DFT results

[transition-state theory on optB88-vdW//r2SCAN+rVV10] amorphous Al2O3 with 7.2 OH per 100 Å² of surface, reaction [C8H17S]* + MoCl5 → Cl* + [C8H17S]MoCl4 at a full inhibitor layer of 1-octanethiol (bound by OctSH + OH* → C8H17S* + H2O; 4.5 per nm²), less one molecule per cell,, 1.11 nm² slab cell, gas phase at 10 Pa (remark: not checked against measurements; from a constrained structure, not a true saddle; one patch of a glass that a learned potential made; the slab has a lower form; the true top may be higher; with estimated vibrations): activation energy of the reaction from the adsorbed state, from the local Arrhenius slope at 400 °C = 0.72 eV, log10 k_fwd (k_fwd in s⁻¹, adsorbed reactant) at 400 °C = 7.8, base-10 logarithm of the reactive sticking coefficient, 400 °C = -2.5
[transition-state theory on optB88-vdW//r2SCAN+rVV10] amorphous SiO2 with 4.1 OH per 100 Å² of surface, reaction O-H* + AlMe2(OiPr) → O-AlMe2* + iPrOH (AlMe2(OiPr) = isopropoxodimethylaluminium) at a full inhibitor layer of bis(dimethylamino)dimethylsilane (bound by SiMe2(NMe2)2 + H* → SiC4H12N* + C2H7N; 2.1 per nm²), 1.45 nm² slab cell, gas phase at 10 Pa (remark: not checked against measurements; from a constrained structure, not a true saddle; one patch of a glass that a learned potential made; the slab has a lower form; the top may be a constrained point on the way into the layer; with estimated vibrations): activation energy of the reaction from the adsorbed state, from the local Arrhenius slope at 250 °C = 0.64 eV, log10 k_fwd (k_fwd in s⁻¹, adsorbed reactant) at 250 °C = 6.9, log10 of the backward rate constant (s⁻¹) at 250 °C = 7.0, base-10 logarithm of the reactive sticking coefficient, 250 °C = -0.7
[transition-state theory on r2SCAN+rVV10] amorphous HfO2 with 6.7 OH per 100 Å² of surface, reaction O-H* + HfCp(NMe2)3 → O-Hf(C5H5)(NMe2)2* + HNMe2 (HfCp(NMe2)3 = (cyclopentadienyl)tris(dimethylamido)hafnium) at a full inhibitor layer of benzenethiol (bound by PhSH + OH* → C6H5S* + H2O; 4.2 per nm²), 1.19 nm² slab cell, gas phase at 10 Pa (remark: not checked against measurements; a higher saddle may lie on the way; a surface atom is drawn up, over an unknown barrier; an unconfirmed saddle; one patch of a glass that a learned potential made; with estimated vibrations): activation energy of the reaction from the adsorbed state, from the local Arrhenius slope at 250 °C = 3.19 eV, log10 of the pre-exponential factor for the reaction from the adsorbed state in s⁻¹ at 250 °C = 8.1, log10 k_fwd (k_fwd in s⁻¹, adsorbed reactant) at 250 °C = -22.7, base-10 logarithm of the reactive sticking coefficient, 250 °C = -34.9
[transition-state theory on ωB97M-V//r2SCAN+rVV10] amorphous TiO2 with 4.1 OH per 100 Å² of surface, reaction O-H* + HfCl4 → O-HfCl3* + HCl at a full inhibitor layer of trimethoxy(propyl)silane (bound by Si(nPr)(OMe)3 + H* → SiC5H13O2* + CH4O; 2.0 per nm²), 1.46 nm² slab cell, gas phase at 10 Pa (remark: not checked against measurements; from a constrained structure, not a true saddle; one patch of a glass that a learned potential made; the rate leaves out the wait in a deeper state, so may be far too fast; the top may be a constrained point on the way into the layer; with estimated vibrations): activation energy of the reaction from the adsorbed state, from the local Arrhenius slope at 250 °C = 1.04 eV, log10 k_fwd (k_fwd in s⁻¹, adsorbed reactant) at 250 °C = 3.5, base-10 logarithm of the reactive sticking coefficient, 250 °C = -0.2
[transition-state theory on rev-vdW-DF2//r2SCAN+rVV10] Si(100)-(2×1):OH,H (one pair per dimer, OH confined to one side of the dimer row), reaction Si-H* + Ru(EtCp)2 → Si-Ru(EtCp)* + EtCpH (Ru(EtCp)2 = bis(ethylcyclopentadienyl)ruthenium) at a full inhibitor layer of (dimethylamino)trimethylsilane (bound by SiMe3(NMe2) + H* → SiC3H9* + C2H7N; 3.4 per nm²), less one molecule per cell,, 1.18 nm² slab cell, gas phase at 10 Pa (remark: not checked against measurements; with estimated vibrations): activation energy of the reaction from the adsorbed state, from the local Arrhenius slope at 250 °C = 3.45 eV, log10 k_fwd (k_fwd in s⁻¹, adsorbed reactant) at 250 °C = -22.1, log10 of the backward rate constant (s⁻¹) at 250 °C = 3.6, base-10 logarithm of the reactive sticking coefficient, 250 °C = -33.0
[transition-state theory on optB88-vdW//r2SCAN+rVV10] bare W(110), reaction [I]* + HfCl4 → Cl* + [I]HfCl3* at a full inhibitor layer of iodoethane (bound by EtI → C2H4* + I* + ½ H2; 2.7 per nm²), less one molecule per cell,, 1.48 nm² cell, gas at 10 Pa (remark: not checked against measurements; the reference layer relaxed to a lower form; with estimated vibrations): activation energy of the reaction from the adsorbed state, from the local Arrhenius slope at 250 °C = 0.29 eV, log10 k_fwd (k_fwd in s⁻¹, adsorbed reactant) at 250 °C = 10.4, log10 of the backward rate constant (s⁻¹) at 250 °C = 7.3, log₁₀ of the forward reaction rate per surface site (s⁻¹) at 250 °C, back reaction ignored = 4.1
[transition-state theory on rev-vdW-DF2//r2SCAN+rVV10] β-Si3N4(0001) with 6.0 OH and 6.0 NH per nm², carrying the product of O-H* + MoCl5 → O-MoCl4* + HCl, reaction MoCl4* + H2 → MoHCl3* + HCl, 1.50 nm² slab cell, gas phase at 10 Pa (remark: not checked against measurements; the precursor's own reaction is doubtful; the slab has a lower form): activation energy of the reaction from the adsorbed state, from the local Arrhenius slope at 250 °C = 0.99 eV, log10 k_fwd (k_fwd in s⁻¹, adsorbed reactant) at 250 °C = -1.0, log10 of the backward rate constant (s⁻¹) at 250 °C = 8.9, Arrhenius desorption energy E_des of the gaseous product, T = 250 °C = 0.24 eV, log10 of the rate coefficient for desorption of the gaseous product in s⁻¹ at 250 °C = 12.7, base-10 logarithm of the reactive sticking coefficient, 250 °C = -13.1
[transition-state theory on r2SCAN+rVV10] bare Mo(110), reaction [C6H6N]* + Mo(NtBu)2(NMe2)2 → NMe2* + [C6H6N]Mo(NtBu)2(NMe2)* (Mo(NtBu)2(NMe2)2 = bis(tert-butylimido)bis(dimethylamido)molybdenum) at a full inhibitor layer of aniline (bound by aniline → C6H6N* + ½ H2; 2.6 per nm²), less one molecule per cell,, 1.54 nm² cell, gas at 10 Pa (remark: not checked against measurements; an unconfirmed saddle; with estimated vibrations): activation energy of the reaction from the adsorbed state, from the local Arrhenius slope at 250 °C = 0.07 eV, log10 of the pre-exponential factor for the reaction from the adsorbed state in s⁻¹ at 250 °C = 9.5, log10 k_fwd (k_fwd in s⁻¹, adsorbed reactant) at 250 °C = 8.8, log10 of the backward rate constant (s⁻¹) at 250 °C = 5.3, log₁₀ of the forward reaction rate per surface site (s⁻¹) at 250 °C, back reaction ignored = 3.1
[transition-state theory on optB88-vdW//r2SCAN+rVV10] clean Ru(0001), reaction C6H6 → C6H5* + H* (by C-H scission), 1.01 nm² slab cell, gas phase at 10 Pa (remark: r2SCAN+rVV10 missed its lab check on sticking probabilities): activation energy of the reaction from the adsorbed state, from the local Arrhenius slope at 250 °C = 0.78 eV, log10 k_fwd (k_fwd in s⁻¹, adsorbed reactant) at 250 °C = 5.4, log10 of the backward rate constant (s⁻¹) at 250 °C = 8.4, base-10 logarithm of the reactive sticking coefficient, 250 °C = 0.0
[transition-state theory on rev-vdW-DF2//r2SCAN+rVV10] TiN(100) (clean surface), reaction MoCl5 → MoCl4* + Cl* at a full inhibitor layer of thiophene (bound by thiophene → C4H3S* + ½ H2; 3.9 per nm²), less one molecule per cell,, 1.78 nm² slab cell, gas phase at 10 Pa (remark: not checked against measurements; with estimated vibrations): activation energy of the reaction from the adsorbed state, from the local Arrhenius slope at 400 °C = 0.46 eV, log10 k_fwd (k_fwd in s⁻¹, adsorbed reactant) at 400 °C = 9.8, log10 of the backward rate constant (s⁻¹) at 400 °C = 8.2
[transition-state theory on optB88-vdW//r2SCAN+rVV10] clean Cu(111), reaction Ru(EtCp)2 → C14H17Ru* + H* (by C-H scission; Ru(EtCp)2 = bis(ethylcyclopentadienyl)ruthenium) at a full inhibitor layer of trichloro(propyl)silane (bound by Si(nPr)Cl3 → SiC3H7Cl2* + Cl*; 2.0 per nm²), less one molecule per cell,, 1.48 nm² slab cell, gas phase at 10 Pa (remark: not checked against measurements; an unconfirmed saddle; the inhibitors move aside, over an unknown barrier; with estimated vibrations): activation energy of the reaction from the adsorbed state, from the local Arrhenius slope at 250 °C = 1.15 eV, log10 k_fwd (k_fwd in s⁻¹, adsorbed reactant) at 250 °C = 2.8, log10 of the backward rate constant (s⁻¹) at 250 °C = 4.6, base-10 logarithm of the reactive sticking coefficient, 250 °C = -3.1
[transition-state theory on rev-vdW-DF2//r2SCAN+rVV10] amorphous InGaZnO4 with 6.9 OH per 100 Å² of surface, reaction [C4H9S]* + HfCl4 → Cl* + [C4H9S]HfCl3 at a full inhibitor layer of butanethiol (bound by BuSH + OH* → C4H9S* + H2O; 5.2 per nm²), 1.16 nm² slab cell, gas phase at 10 Pa (remark: not checked against measurements; from a constrained structure, not a true saddle; one patch of a glass that a learned potential made; the slab has a lower form; with estimated vibrations): activation energy of the reaction from the adsorbed state, from the local Arrhenius slope at 250 °C = 0.26 eV, log10 k_fwd (k_fwd in s⁻¹, adsorbed reactant) at 250 °C = 10.6, base-10 logarithm of the reactive sticking coefficient, 250 °C = -6.6
[transition-state theory on rev-vdW-DF2//r2SCAN+rVV10] adsorbate-free (010) face of NiSi (Miller indices referred to the Pnma cell with b shortest), reaction HfCl4 → HfCl3* + Cl* at a full inhibitor layer of (dimethylamino)trimethylsilane (bound by SiMe3(NMe2) → SiC5H14N* + ½ H2; 0.9 per nm²), 1.13 nm² slab cell, gas phase at 10 Pa (remark: not checked against measurements; the slab has a lower form; with estimated vibrations): activation energy of the reaction from the adsorbed state, from the local Arrhenius slope at 250 °C = 0.52 eV, log10 k_fwd (k_fwd in s⁻¹, adsorbed reactant) at 250 °C = 8.1, log10 of the backward rate constant (s⁻¹) at 250 °C = 8.6, log₁₀ of the forward reaction rate per surface site (s⁻¹) at 250 °C, back reaction ignored = 4.1